When Ru at the Σ13 (431) symmetric tilt grain boundary about [-111] in fcc Cu (substituting for Cu 1.6 Å from the boundary plane, one solute atom per 0.98 nm²) is calculated with r²SCAN (remark: this method missed its lab check), the segregation energy from a substitutional site in bulk Cu (negative if bound) is 0.02 eV.